{"formula": "AlAs (F-43m) with C on 1.56% of the As sites (3.4×10²⁰ cm⁻³)", "case": "periodic array of neutral dopants, at the undoped r2SCAN lattice, site symmetry -43m", "xc": "DFT (r2SCAN)", "remark": "not checked against measurements", "avg. NN bond length at the C atom [Å]": 2.024, "C off-center displacement [Å]": 0.00, "avg. NN bond length of the replaced host atom (undoped) [Å]": 2.459}